DFT results

Compound, System, Theory, Remark, Segregation energy from its most stable site in bulk Mo (negative if bound) (most stable site) [eV]
[11̄0]-axis Σ11 (332) symmetric tilt CSL boundary with magnesium solute atoms in body-centred cubic molybdenum, solute coverage 1.07 atoms/nm², r2SCAN, this method missed its lab check, -0.31